DFT results

rhombohedral CsICl<sub>2</sub>(0001)/hexagonal MoSe<sub>2</sub>(0001) heterostructure
functional: r2SCAN+rVV10 with HSE06 band edges
hole barrier from CsICl<sub>2</sub> into MoSe<sub>2</sub>: -0.931 eV
electron barrier from MoSe<sub>2</sub> into CsICl<sub>2</sub>: 0.873 eV